DFT results

formula & system & functional & remark & (+4/+3) charge transition level above the VBM of amorphous InGaZnO$_4$ [eV] \\
\hline
C on O's site with added H near the interface of amorphous SiO2 on amorphous InGaZnO4 & 6.7 Å into the amorphous InGaZnO4 from interface 2 & TASK & one site in one model; a metastable level in HSE06; includes a wider rearrangement of the stack; an unsure charge correction; the same calculation in HSE06 missed its lab check & 1.15 \\